{"compound": "a-HfO2 (6.7 OH/nm²)", "system": "surface Hf atom (bonded to 6 O, and to O of the adsorbate; 3.2 Å below the adsorbate-free surface's top heavy atom; one of 3 alike) beside intact adsorbed Hf(OMe)4, coverage 0.84 × 10¹⁴ cm⁻²", "method": "PBEsol ΔSCF on r²SCAN+rVV10 geometries", "remark": "its lab check passed, but had no case like this; one small patch, and a learned potential made the glass; less sure for a transition metal in a compound", "core-level Hf 4f7/2 binding-energy shift (relative to the substrate's own line) [eV]": 0.19}